ZnCd3Hg2S6 (P1) by DFT (LDA) (remark: doubtful: it includes the strain energy of another functional's geometry) -> mixing energy relative to Cd₂HgS₃ and Zn₂HgS₃ in the Cmc21 structure 4.596 meV per atom